DFT results

Compound & System & Functional & Remark & Segregation energy from a substitutional site in bulk Mo (negative if bound) [eV] \\
\hline
Ca at the Σ5 (001) twist grain boundary in bcc Mo & most open Mo substitutional site, solute coverage 1/0.99 nm⁻² & DFT (r2SCAN) & this method missed its lab check & -1.15 \\